Computed values

Compound; Space group; Functional; ΔHf [eV/atom]
CsPrSe2; R-3m; r2SCAN+rVV10; -2.0
orthorhombic MgB2C2; No. 72; r2SCAN; -0.1
scheelite-type LiGdMo2O8; No. 82; r2SCAN; -2.6
CuCd2GaTe4; I-4; r2SCAN+rVV10; -0.4
rhombohedral CeNi(BO3)2; No. 148; r2SCAN+U; -2.7
kappa-Hf9Mo4Si; -; r2SCAN; -0.2
Ti3Ru2; P4/mmm; r2SCAN; -0.7
cubic LiAl31; No. 221; r2SCAN; 0.0
monoclinic La3B2N3; No. 10; HSE06; -1.2
Sc3HgO; Pm-3m; r2SCAN; -1.6
tetragonal CsTl4Bi2; No. 136; r2SCAN+rVV10; -0.2
monoclinic Rh2SnAs; No. 14; r2SCAN; -0.6